{"formula": "gamma''-NbNi3", "sg": "I4/mmm", "case": "uniaxial [001] strain of +2%", "xc": "PBEsol", "calculated band-gap energy [eV]": 0.0}